Within harmonic transition-state theory on RPBE//rev-vdW-DF2, the reaction step from N(CH₃)₂* and N₂H₄* to HN(CH₃)₂* and NH₂NH* on the Mo(321) facet (remark: a much lower path may exist) is found to have a log10 of the forward rate constant in s⁻¹ (200 °C, per site at unit coverages) of -1.1, a log10 of the forward rate constant in s⁻¹ (300 °C, per site at unit coverages) of 1.3, a log10 of the forward rate constant in s⁻¹ (400 °C, per site at unit coverages) of 2.9 and a log10 of the backward rate constant in s⁻¹ (300 °C, per site at unit coverages) of 2.1.

CF(ads) → C(ads) + F(ads) on Ru(0001) was studied in harmonic transition-state theory on r2SCAN+rVV10//rev-vdW-DF2 (remark: the same calculation in rev-vdW-DF2 missed its lab check on barriers), where its log10 of the forward rate constant in s⁻¹ (200 °C) equals 3.1, its log10 of the forward rate constant in s⁻¹ (300 °C) equals 4.8, its log10 of the forward rate constant in s⁻¹ (400 °C) equals 6.0 and its log10 of the backward rate constant in s⁻¹ (300 °C, per site at unit coverages) equals -0.3.